Simulation summary

crystal, space group, system, theory, result
TaNb2Mo2Si10, Fmmm, -, r²SCAN, lattice parameter along the a axis 4.597 Å; unit cell dimension b 8.023 Å; unit-cell parameter c 22.93 Å; D_calc 6.592 g/cm^3; average nearest-neighbor distance ⟨dNN⟩ 2.640 Å; shortest interatomic distance 2.634 Å
Pb5Sn2Se7, P-1, -, GGA-PBEsol, lattice parameter along the a axis 6.060 Å; unit cell dimension b 7.422 Å; unit-cell parameter c 9.585 Å
HfSi2C3, P3m1, "Ta(Si) (site 3 of 4), 1-in-16 replacement", r²SCAN, lattice parameter along the a axis 3.246 Å; unit-cell parameter c 16.16 Å; average of the 4 shortest interatomic distances from the doping site 2.057 Å; per-atom volume change ΔV/V0 1.317 %
BaReF6, R-3m, -, GGA-PBEsol, lattice parameter along the a axis 7.462 Å; unit-cell parameter c 7.331 Å
MgCdZnTe3, Imm2, -, r²SCAN, lattice parameter along the a axis 4.491 Å; unit cell dimension b 4.500 Å; unit-cell parameter c 19.27 Å
Ga8TeSe3S4, P1, "P substituting for Se (site 2 of 3), 1 in 6", r2SCAN+D3(BJ), lattice parameter along the a axis 3.725 Å; unit cell dimension b 6.429 Å; unit-cell parameter c 16.07 Å; average of the 3 shortest interatomic distances from the doping site 2.300 Å; per-atom volume change ΔV/V0 -1.913 %
ScHfIrCu, F-43m, -, r²SCAN, lattice parameter along the a axis 6.472 Å
Ti2Ag5, I4/mmm, -, r²SCAN, lattice parameter along the a axis 2.922 Å; unit-cell parameter c 28.19 Å; D_calc 8.765 g/cm^3; average nearest-neighbor distance ⟨dNN⟩ 2.862 Å; shortest interatomic distance 2.791 Å